Calculated properties

compound, space group, system, functional, result
Pt2ZrMgSb2, I-42d, -, r2SCAN, largest shear thickness coupling k2 0.4 %; largest clamped film e31f 0.29 C/m²; largest harvesting figure 0.4 GPa
ZnHgSe2, Pna2_1, valence-band holes, HSE06 with spin–orbit coupling, Seebeck coefficient at 900 K (doping 1e+18 per cm³) 624 μV/K; Seebeck coefficient at 900 K (doping 1e+19 per cm³) 449 μV/K; Seebeck coefficient at 900 K (doping 1e+20 per cm³) 258 μV/K; Seebeck coefficient at 900 K (doping 1e+21 per cm³) 105 μV/K